corundum (Al2O3), C_Al-Ge_Al associate, charge +1, spin 1/2, about C3 symmetry, nucleus: O with 4 Al at 1.84 to 1.97 Å, 2.57 Å from the atom with the most spin, mean of 3 alike; HSE06 hybrid DFT; PAW-sphere p spin population of the atom: 0.010 electrons
ordered Hf0.5Zr0.5O2 [Pc, #7], Mg_Hf-Ta_Hf associate, polar orthorhombic phase, Hf and Zr in alternate (001) planes, charge -2, spin 1/2, about C1 symmetry, nucleus: O with 1 Ta at 2.05 Å, 1 Zr at 2.13 Å and 1 Hf at 2.16 Å, 2.05 Å from the atom with the most spin; HSE06 hybrid DFT; PAW-sphere p spin population of the atom: 0.003 electrons
w-AlN, B_Al-Li_Al associate, charge -1, spin 1/2, about C1 symmetry, nucleus: N with 4 Al at 1.88 to 1.90 Å, 2.93 Å from the atom with the most spin; HSE06 hybrid DFT; PAW-sphere p spin population of the atom: 0.017 electrons
baddeleyite (ZrO2), Sr_Zr-Ta_Zr associate, charge 0, spin 1/2, about C1 symmetry, nucleus: O with 2 Zr at 2.04 to 2.10 Å, 1 O at 2.09 Å and 1 Sr at 2.38 Å, with the most spin; HSE06 hybrid DFT (remark: this charge is never the stable one); PAW-sphere p spin population of the atom: 0.467 electrons
MgO [Fm-3m], Al on Mg's site next to Ti on Mg's site, charge 0, spin 3/2, about C2v symmetry, nucleus: O with 6 Mg at 2.09 to 2.11 Å, 3.63 Å from the atom with the most spin, mean of 4 alike; HSE06 hybrid DFT; PAW-sphere p spin population of the atom: 0.001 electrons